Computed values

| formula | system | method | calculated bandgap [eV] |
|---|---|---|---|
| SnSeTe | sheet, on the lattice of WSeTe | r2SCAN | 0.0 |